At the DD-r2SCAN level, a complex of hydrogen in an interstitial position and a hafnium atom occupying an aluminum lattice site (H$_{i}$–Hf$_{Al}$) in rhombohedral perovskite LAO (global-minimum configuration found for each charge state) (remark: rough, as the host's stress is far from linear; not checked against measurements) shows a pressure coefficient of the transition level's height above the valence band (+1/0) of 3 meV/GPa and a pressure coefficient of the transition level's depth below the conduction band (+1/0) of -11 meV/GPa.